revTPSS predicts that tetragonal Fe1 Mn1 Ni1 Pd1 (P4mm) has an electronic density of states near the Fermi level (within about 0.2 eV) of 0.635 states/eV per atom, an average Fermi velocity of 3.842 10⁵ m/s, a spin polarization near EF of -52.97 % and a highest spin moment of any atom of 3.617 μ_B.